Crystal, Symmetry, System, Method, Result
MgGaAlO4, "P4122, tetragonal", at 600 K, DFT-r2SCAN, cubic forces at classical thermal displacements percent of harmonic 19; four phonon percent of heat carrying phonons scattering 4; tunnelling percent of conductivity 8
GaAl4Sb5, "Imm2, orthorhombic", free carriers (electrons), HSE06 + SOC, Seebeck coefficient at 900 K (doping 1e+18 per cm³) -668 μV/K; Seebeck coefficient at 900 K (doping 1e+19 per cm³) -471 μV/K; Seebeck coefficient at 900 K (doping 1e+20 per cm³) -280 μV/K; Seebeck coefficient at 900 K (doping 1e+21 per cm³) -119 μV/K
Cs2PbO3, "Cmcm, orthorhombic", -, DFT-r2SCAN, highest phonon frequency 602 cm-1; highest longitudinal phonon frequency at gamma 602 cm-1; mean phonon frequency 198 cm-1; Debye temperature of the mean phonon frequency 381 K; widest phonon gap 49 cm-1; zero point energy 36.9 meV/atom
pyrochlore yttrium pyrogermanate, "Fd-3m, cubic", free carriers (electrons), r2SCAN + SOC, Seebeck coefficient at 900 K (doping 1e+18 per cm³) -500 μV/K; Seebeck coefficient at 900 K (doping 1e+19 per cm³) -304 μV/K; Seebeck coefficient at 900 K (doping 1e+20 per cm³) -130 μV/K